DFT results

Within HSE06, MgZnYSi2 (Pmmm) (remark: doubtful: the cell and its end members may not have kept one structure) is found to have a mixing energy relative to Mg2YSi2 and Zn2YSi2 in the P4/mmm structure of -13.13 meV/atom.